{"compound": "PbPd2Rb", "space_group": "R-3m", "method": "r²SCAN", "density [g/cm³]": 7.11, "energy above competing phases [meV/atom]": 31, "cohesive energy [eV/atom]": 3.18, "states at Fermi level [per eV per atom]": 0.40}
{"compound": "delta′-strontium metasilicate", "method": "r²SCAN", "density [g/cm³]": 3.98, "energy above competing phases [meV/atom]": 26, "cohesive energy [eV/atom]": 6.24, "experimental value": "SrSiO3 (monoclinic, C2/c): density 3.65 g/cm³"}